Calculated properties

When Ba5Se3STe in Imm2 is calculated with PBEsol (remark: doubtful), the electron effective mass is 0.41 m_e.
We ran LDA on ZnS2C2O6F6 in R-3 and found that its electron effective mass is 2.04 m_e.